When SnSiGe2O8 [C2/m] (C2/m order with 33% unlike pairs) is calculated with LDA (remark: doubtful: it includes the strain energy of another functional's geometry), the formation energy per atom is -2.2 eV per atom.
When Al4Se3S [P3m1, No. 156] is calculated with PET-OMAD-S+D3(BJ) (machine-learned potential), the formation energy per atom is -0.7 eV per atom.